Q: What does r²SCAN give for Co_Ca in cubic pyrochlore Ca2Ta2O7 (1 in 8)?
A: The net spin magnetisation per cell is 3 μB and the maximum site-projected spin moment is 2.510 μB.

Q: What does RS-DDH give for Re_Ni in BaNiO3 (P6_3mc) (1 in 6)?
A: The net spin magnetisation per cell is 3 μB and the maximum site-projected spin moment is 1.492 μB.

Task: estimate the r²SCAN+D4 result for Bi_S in ordered Cs1.5K0.5S (P-4m2) (1 in 8).
Answer: net spin magnetisation per cell 1 μB and maximum site-projected spin moment 0.634 μB

Task: estimate the r²SCAN result for F_O in SrRu2O6 (P-31m) (1 in 18).
Answer: net spin magnetisation per cell 5 μB

Task: estimate the r²SCAN result for Sc_Mo^{0} in ScMo2Fe9 (R-3m) (36-atom cell) (remark: doubtful: a reported test of magnetic order or of stability may not show what is said of it).
Answer: net spin magnetisation per cell 53.42 μB

Task: estimate the LDA result for As substituting for S (site 2 of 2) in Cu2B2S3Se (C2) (1 in 12) (remark: doubtful: the moment doesn't fit the electron count, so bands are partly filled on this k-mesh).
Answer: net spin magnetisation per cell 0.891 μB and maximum site-projected spin moment 0.329 μB

Task: estimate the r²SCAN result for Pt_Au in LaAuS2 (R-3m) (1 in 7).
Answer: net spin magnetisation per cell 0.999 μB and maximum site-projected spin moment 0.580 μB

Task: estimate the r²SCAN result for V_Mn^{0} (site 1 of 3) in Mn3WO6 (R3) (40-atom cell).
Answer: net spin magnetisation per cell 23 μB and maximum site-projected spin moment 4.308 μB

Q: What does r²SCAN+rVV10 give for Sb_Pd in K2PdS2 (Immm) (1 in 7)?
A: The net spin magnetisation per cell is 1 μB and the maximum site-projected spin moment is 0.234 μB.

Q: What does GGA-PBEsol give for Bi substituting for S (next to 2 Cu) in RbGd2CuS4 (Cmcm) (1 in 16) (remark: doubtful)?
A: The net spin magnetisation per cell is 55.67 μB and the maximum site-projected spin moment is 6.897 μB.

Q: What does OFR2 give for Pb_Cu in BeCu2SiS4 (I-42m) (1 in 10) (remark: doubtful)?
A: The net spin magnetisation per cell is 0.238 μB and the maximum site-projected spin moment is 0.023 μB.

Q: What does rev-vdW-DF2 give for N_S (site 3 of 4) in Ca2GeS4 (P2_1) (1 in 16)?
A: The net spin magnetisation per cell is 1 μB and the maximum site-projected spin moment is 0.480 μB.

Task: estimate the GGA-PBEsol result for S_O (site 3 of 4) in Rb4CuSi2O7 (P-1) (1 in 14).
Answer: net spin magnetisation per cell 2 μB and maximum site-projected spin moment 0.549 μB

Task: estimate the WC result for Bi_Te (next to 4 Zn) in ordered Mg0.25Cd0.25Zn0.5Te (P3m1) (1 in 16) (remark: doubtful: the moment doesn't fit the electron count, so bands are partly filled on this k-mesh).
Answer: net spin magnetisation per cell 0.528 μB and maximum site-projected spin moment 0.218 μB

Q: What does r²SCAN give for Sb_B in Mg3BN3 (P4/mmm) (1 in 8) (remark: doubtful)?
A: The net spin magnetisation per cell is 0.000 μB.

Task: estimate the LDA result for Pt_Lu in fergusonite LuNbO4 (C2/c) (1 in 4).
Answer: net spin magnetisation per cell 1 μB and maximum site-projected spin moment 0.548 μB